First-principles data

Li2TlO(OH) in Amm2 / HSE06 / calculated minimum vertical gap between the valence and conduction bands: 1.84 eV
CaCu<sub>2</sub>S<sub>2</sub> in P-3m1 / HSE06 / calculated minimum vertical gap between the valence and conduction bands: 2.48 eV
CsCuCdS<sub>2</sub> in C222<sub>1</sub> / r²SCAN+rVV10 / calculated minimum vertical gap between the valence and conduction bands: 2.56 eV
LiSbS<sub>2</sub> in C2/c / HSE06 / calculated minimum vertical gap between the valence and conduction bands: 0.79 eV
lithium zinc vanadate (LiZnVO₄) in R3, #146 / HSE06 / calculated minimum vertical gap between the valence and conduction bands: 5.08 eV
RaSrPbF<sub>6</sub> in Imm2 / HSE06 / calculated minimum vertical gap between the valence and conduction bands: 6.71 eV / mass density: 6.33 g/cc / energy above the lowest-energy combination of other phases: 19 meV per atom
YSbO<sub>2</sub>I<sub>2</sub> in Cm / HSE06 / calculated minimum vertical gap between the valence and conduction bands: 3.43 eV
KSbCl<sub>4</sub> in P2/c / HSE06 / calculated minimum vertical gap between the valence and conduction bands: 4.40 eV
Hf(CN<sub>2</sub>)<sub>2</sub> in Pbcn / HSE06 / calculated minimum vertical gap between the valence and conduction bands: 3.86 eV / calculated E<sub>gap</sub> with SO coupling: 3.86 eV
Rb<sub>2</sub>Al<sub>2</sub>Sb<sub>2</sub>O<sub>7</sub> in P-3m1 / HSE06 / calculated minimum vertical gap between the valence and conduction bands: 4.86 eV / mass density: 4.04 g/cc / energy above the lowest-energy combination of other phases: -55 meV per atom
Fr<sub>2</sub>SiF<sub>6</sub> in Fm-3m / HSE06 / calculated minimum vertical gap between the valence and conduction bands: 8.51 eV / mass density: 5.00 g/cc / energy above the lowest-energy combination of other phases: -78 meV per atom
LaAg(IO<sub>3</sub>)<sub>4</sub> in Cc / HSE06 / calculated minimum vertical gap between the valence and conduction bands: 4.08 eV